DFT results

r2SCAN on HSE06 geometries gives Ga-site Zn next to Ga-site Zn in wurtzite gallium mononitride (charge -1, spin 1/2, about Cs symmetry, nucleus: Ga with 4 N at 1.92 to 1.95 Å, 1.92 Å from the atom with the most spin) a ⁶⁹Ga nuclear quadrupole coupling eQV_zz/h of -7.47 MHz and a site spin magnetisation (Voronoi-cell integration) of -0.004 electrons.